Bis(acetylacetonato)dicarbonylruthenium adsorbed on a full inhibitor layer of butanethiol (bound by BuSH → C4H9S* + ½ H2; 6.1 per nm²), less one molecule per cell, on clean Cu(111) surface (lateral cell area 1.48 nm², under 10 Pa of gas) was studied in transition-state theory on rev-vdW-DF2//r²SCAN+rVV10 (remark: not checked against measurements; with estimated vibrations), where its log10(equilibrium coverage) of the molecularly adsorbed species at 250 °C, as a fraction of sites and with reactions neglected equals -8.1. Within transition-state theory on HSE06-D3(BJ)//r²SCAN+rVV10, the reaction O-[C3H9Si]* + InCp → O-In* + [C3H9Si]C5H5 (InCp = (cyclopentadienyl)indium) at a full inhibitor layer of (dimethylamino)trimethylsilane (bound by SiMe3(NMe2) + H* → SiC3H9* + C2H7N; 2.5 per nm²), less one molecule per cell, on a-HfO2 slab with 6.7 surface OH per nm² (lateral cell area 1.19 nm², under 10 Pa of gas) (remark: not checked against measurements; one patch of a glass that a learned potential made; with estimated vibrations) is found to have a log10 of the net rate per site in s⁻¹ at 150 °C, ignoring competing reactions of -22.1, a log10 of the net rate per site in s⁻¹ at 250 °C, ignoring competing reactions of -17.8 and a log10 of the net rate per site in s⁻¹ at 350 °C, ignoring competing reactions of -14.9. Within rev-vdW-DF2//r²SCAN+rVV10, (1-ethyl-1,4-cyclohexadiene)(ethylbenzene)ruthenium adsorbed on a full inhibitor layer of trimethoxy(propyl)silane (bound by Si(nPr)(OMe)3 + H* → SiC5H13O2* + CH4O; 2.8 per nm²) on a-SiO2 slab with 4.1 surface OH per nm² (cell footprint 1.45 nm²) (remark: not checked against measurements; one patch of a glass that a learned potential made; the slab has a lower form) is found to have a non-dissociative adsorption energy (negative if bound) of -0.64 eV. Within transition-state theory on optB88-vdW//r²SCAN+rVV10, dimethylbis(methylcyclopentadienyl)hafnium adsorbed on a full inhibitor layer of acetylacetone (enol) (bound by Hacac → C5H7O2* + ½ H2; 2.7 per nm²) on clean W(110) surface (cell footprint 1.48 nm²) (remark: not checked against measurements; with estimated vibrations) is found to have an Arrhenius activation energy of molecular desorption at 250 °C of 0.73 eV, a log10[k_des,mol (s⁻¹)] at 150 °C of 9.6, a log10[k_des,mol (s⁻¹)] at 250 °C of 11.3 and a log10[k_des,mol (s⁻¹)] at 350 °C of 12.4. Co(CO)3(NO) adsorbed on clean Ru(0001) surface (cell footprint 1.01 nm²) was studied in transition-state theory on rev-vdW-DF2//r²SCAN+rVV10 (remark: this method missed its lab check on desorption), where its Arrhenius activation energy of molecular desorption at 250 °C equals 3.54 eV, its log10[k_des,mol (s⁻¹)] at 150 °C equals -22.2, its log10[k_des,mol (s⁻¹)] at 250 °C equals -14.1, its log10[k_des,mol (s⁻¹)] at 350 °C equals -8.6 and its log10[k_des,mol (s⁻¹)] at 450 °C equals -4.7. The reaction C4H7O* + H2 → butanal + H* at a full inhibitor layer of butanal (bound by butanal → C4H7O* + ½ H2; 5.6 per nm²) on bare (100) face of TiN (lateral cell area 1.78 nm², under 10 Pa of gas) was studied in transition-state theory on r²SCAN+rVV10 (remark: this method missed its lab check on layers' densities and losses), where its log10(k_des/s⁻¹) of the gaseous product at 250 °C equals 8.0 and its log10 of the reaction probability per surface collision at 250 °C equals -13.6. Within rev-vdW-DF2//r²SCAN+rVV10, the reaction Hf(NMe2)4 → C8H23HfN4* + H* (by C-H scission; Hf(NMe2)4 = tetrakis(dimethylamido)hafnium) at a full inhibitor layer of butanal (bound by butanal → C4H7O* + ½ H2; 5.4 per nm²), less one molecule per cell, on bare Pt(111) (1.67 nm² cell) (remark: not checked against measurements; the reference layer relaxed to a lower form) is found to have a TS energy relative to separated reactants of 0.47 eV, an activation energy from the adsorbed state of 1.01 eV and an increase in TS energy caused by the inhibitor, relative to the uninhibited surface, each at its best site of 3.24 eV. Within HSE06-D3(BJ)//r²SCAN+rVV10, the reaction O-H* + Mo(NtBu)2(NMe2)2 → O-Mo(NtBu)2(NMe2)* + HNMe2 (Mo(NtBu)2(NMe2)2 = bis(tert-butylimido)bis(dimethylamido)molybdenum) on OH-covered wurtzite CoO(0001) (5.7 bridging OH/nm²) as a model for the native oxide on Co (cell footprint 1.40 nm²) (remark: not checked against measurements) is found to have an energy of the adsorbed products relative to the separated reactants of -2.34 eV, a ΔE_rxn (separated reactants → separated products) of -1.53 eV and an energy cost of desorbing the volatile by-product of 0.81 eV. The reaction [C2H5O]* + MoCl5 → Cl* + [C2H5O]MoCl4 at a full inhibitor layer of ethanol (bound by EtOH + OH* → C2H5O* + H2O; 3.4 per nm²) on amorphous WO3 with 4.1 OH per nm² (a model of tungsten's native oxide) (1.46 nm² cell, gas at 10 Pa) was studied in transition-state theory on HSE06-D3(BJ)//r²SCAN+rVV10 (remark: not checked against measurements; a higher saddle may lie on the way; an unconfirmed saddle; one patch of a glass that a learned potential made; with estimated vibrations), where its log10 of the net rate per site in s⁻¹ at 250 °C, ignoring competing reactions equals -12.7, its log10 of the net rate per site in s⁻¹ at 400 °C, ignoring competing reactions equals -10.0 and its log10 of the net rate per site in s⁻¹ at 550 °C, ignoring competing reactions equals -8.2. The reaction O-[C6H12BO2]* + MoCl5 → O-MoCl4* + [C6H12BO2]Cl at a full inhibitor layer of pinacolborane (bound by HBpin + H* → BC6H12O2* + H2; 2.7 per nm²), less one molecule per cell, on a-Al2O3 slab with 7.2 surface OH per nm² (lateral cell area 1.11 nm², under 10 Pa of gas) was studied in transition-state theory on optB88-vdW//r²SCAN+rVV10 (remark: not checked against measurements; an unconfirmed saddle; one patch of a glass that a learned potential made; the slab has a lower form; with estimated vibrations), where its Arrhenius activation energy of the reaction from the adsorbed state at 400 °C equals 1.05 eV, its log k (base 10, k in s⁻¹) for the surface reaction from the adsorbed state at 400 °C equals 6.1, its log10 of the back-reaction rate constant in s⁻¹ at 400 °C equals 10.2 and its log10 of the reaction probability per surface collision at 400 °C equals -2.8. The reaction Hf(NEtMe)4 → C12H31HfN4* + H* (by C-H scission; Hf(NEtMe)4 = tetrakis(ethylmethylamido)hafnium) on OH-terminated disordered RuO2 layer on Ru(0001) at 3.8 OH/nm², modelling native ruthenium oxide (cell footprint 1.57 nm²) was studied in RPBE//r²SCAN+rVV10 (remark: r2SCAN+rVV10 missed its lab check on barriers; a lower, reacted state exists; a structure isn't fully relaxed; includes a change of the surface's moments; includes a rearrangement of the surface; its electronic state is in doubt; one patch of a glass that a learned potential made), where its activation energy from the adsorbed state equals 0.11 eV. The reaction CH3O3S* → CH3O2S* + O* at a full inhibitor layer of methanesulfonic acid (bound by MeSO3H → CH3SO3* + ½ H2; 5.9 per nm²) on clean Mo(110) surface (cell footprint 1.54 nm²) was studied in RPBE//r²SCAN+rVV10 (remark: r2SCAN+rVV10 missed its lab check on layers' densities and losses; the products may lie far above their lowest places), where its reaction energy with products adsorbed equals 0.42 eV.